First-principles data

Crystal, Case, Functional, Remark, Closest bonding distance of adsorbate Cl to surface Ta [Å], Largest-magnitude change in Si-Cl bond length on adsorption (signed) [Å]
SiCl4(ads) on clean Ta(110), "intact molecule, surface coverage 0.81 nm^-2", r²SCAN+rVV10, "at best metastable, as a reacted form is lower in r2SCAN+rVV10", 2.90, 0.022